Calculated properties

crystal  symmetry  system  functional  remark  result
InSnBr3  R-3  (10-10) surface, 8.9 Å film  optPBE-vdW  doubtful: it includes the strain energy of another functional's geometry  surface energy 0.17 J/m^2
HgZnSe2  I-42d  (110) surface, 4.2 Å film  r²SCAN  -  ionization energy 5.86 eV
tetragonal ZrCo2Ni4  I4/mmm  -  GGA-PBEsol  -  S-wave velocity of the polycrystalline material 2.970 km/s; elastic Debye temperature θ_D 435.6 K
orthorhombic TiCoNi2Al2  Cmmm  -  r²SCAN  -  DOS within ~0.2 eV of E_F 0.517 states/eV per atom